DFT results

BLYP run on rock-salt lanthanum monosulfide (Fm-3m, no. 225) finished: TO phonon frequency at Γ = 232 cm⁻¹
rev-vdW-DF2 run on defect chalcopyrite mercury gallium selenide finished: formation energy = -0.5 eV atom⁻¹
r2SCAN+D3 run on wolframite-type MnMoO4 (P2/c) (remark: D3 may have made this false) finished: lattice constant a = 4.719 Å, b-axis length = 5.697 Å, unit-cell edge length c = 4.932 Å, ∠(a, c) = 90.54 deg
revPBE run on RTP (rubidium titanyl phosphate) finished: formation energy = -2.5 eV atom⁻¹